Calculated properties

We ran DFT (LDA) on Al2PN (space group P4/mmm) (remark: doubtful: it includes the strain energy of another functional's geometry) and found that its mixing energy relative to AlN and AlP in the Fm-3m structure is 628.1 meV per atom.